Simulation summary

| Formula | Functional | Remark | Activation energy for diffusion along [1-100] (including any defect formation energy) [eV] | Activation energy for diffusion along [11-2-3] (including any defect formation energy) [eV] | Activation energy difference relative to bulk diffusion, along the easiest direction [eV] | Activation energy in the easiest direction minus the bulk value, plus the segregation energy [eV] |
|---|---|---|---|---|---|---|
| Cu diffusion along the (11-22)[1-100] symmetric tilt grain boundary in hcp Ru | DFT (r2SCAN) | this method missed its lab check | 4.03 | 3.47 | -1.28 | -1.53 |